In3AlP4 [P-43m, cubic]; r2SCAN; net magnetic moment: 0.00 μB/atom
CdTc2O8 [P-3m1]; optB86b-vdW; net magnetic moment: 0.00 μB/atom
K2PrSbS4 [P-1, triclinic]; at 0 K, the Pockels tensor; largest clamped Pockels coefficient r: 0.00 pm/V; clamped n³r over the permittivity along the field in the best direction: 0.00 pm/V; largest clamped n³r: 0.00 pm/V
NaCl-type magnesium selenide; r²SCAN+rVV10; formation energy: -1.47 eV/atom; vs measured: formation enthalpy -272 kJ/mol (NaCl type (B1), 298 K)
ZrMoO2F6 [Amm2, orthorhombic]; r²SCAN+U+rVV10; shear modulus: 31.1 GPa; Young's modulus: 76.1 GPa
Cd2Sn2As3P [C2, monoclinic]; HSE06; computed least direct gap: 0.51 eV
Pd5Cu2Ga [Pbam, orthorhombic]; r²SCAN, with independent particles; film's extinction coefficient k at 193 nm: 1.47; film's refractive index n at 193 nm: 1.39
Zr6PtPb2 [P-62m]; r2SCAN; computed band gap: 0.00 eV